First-principles data

DFT-PBEsol gives InPd4SbSn2 (I4/mmm) a heat of formation of -0.25 eV per atom.
PET-OMat-S (machine-learned potential) predicts that Co6FePd (Pmm2) has a heat of formation of 0.03 eV per atom.
PET-OMat-S (machine-learned potential) gives Pt3Ni3GeSi5 (P4mm) a heat of formation of -0.43 eV per atom.
r2SCAN+SOC gives Al2S3Se3Zr2 (Pm) a heat of formation of -1.24 eV per atom.
hybrid DFT (HSE06) predicts that CuMoTa6W4 (Imm2) has a heat of formation of -0.03 eV per atom.
BLYP gives HfMn2P2 (I4/mmm) a heat of formation of -0.62 eV per atom.
hybrid DFT (HSE06) predicts that Be3CdS7Zn3 (R3m) (remark: doubtful: it includes the strain energy of another functional's geometry) has a heat of formation of -0.92 eV per atom.
DFT-PBEsol predicts that Cd3S3Se4Zn4 (R3m) has a heat of formation of -0.46 eV per atom.
AM05 gives F6Na2Re (P-3m1) (remark: doubtful: it includes the strain energy of another functional's geometry) a heat of formation of -2.39 eV per atom.
DFT-PBEsol predicts that Fe3Pd8 (C2/m) has a heat of formation of -0.08 eV per atom.
DFT (LDA) predicts that Fe4PdPtB4 (P4/m) (spins ferromagnetic) (remark: doubtful: it includes the strain energy of another functional's geometry) has a heat of formation of -0.23 eV per atom.
rVV10 predicts that WAs (P4/nmm) has a heat of formation of 0.25 eV per atom.
hybrid DFT (HSE06) gives Sr2SnGeP4 (I-4) a heat of formation of -0.59 eV per atom.
DFT (r2SCAN) gives Ba3Ge2Zn4 (C2/m) a heat of formation of -0.45 eV per atom.
DFT-PBEsol predicts that Ag2GeMgSe4 (I-42m) has a heat of formation of -0.40 eV per atom.
r2SCAN+SOC predicts that Mg4La2PtCd (Amm2) has a heat of formation of -0.46 eV per atom.
hybrid DFT (HSE06) gives Cu3In2Sb (P4/mmm) (remark: doubtful: it includes the strain energy of another functional's geometry) a heat of formation of 0.14 eV per atom.
vdW-DF3-opt2 predicts that In2NP (P3m1) (P3m1 configuration, 12% heteroatomic pairs) (remark: doubtful: it includes the strain energy of another functional's geometry) has a heat of formation of 0.03 eV per atom.
AM05 predicts that Ag3Bi2Na3 (R-3m) has a heat of formation of -0.16 eV per atom.
hybrid DFT (HSE06) predicts that Te3Ti (P2_1/m) (remark: doubtful: it includes the strain energy of another functional's geometry) has a heat of formation of -0.58 eV per atom.
PET-OMat-S (machine-learned potential) gives PdAu2In6 (C2/m) (C2/m order) a heat of formation of -0.32 eV per atom.
r2SCAN+rVV10 predicts that Ba6Bi3O2 (I4/mmm) has a heat of formation of -1.77 eV per atom.
DFT-PBEsol predicts that BaGaNi2 (P6_3/mmc) has a heat of formation of -0.32 eV per atom.
DFT (LDA) predicts that In4B3As7 (R3m) (remark: doubtful: it includes the strain energy of another functional's geometry) has a heat of formation of 0.22 eV per atom.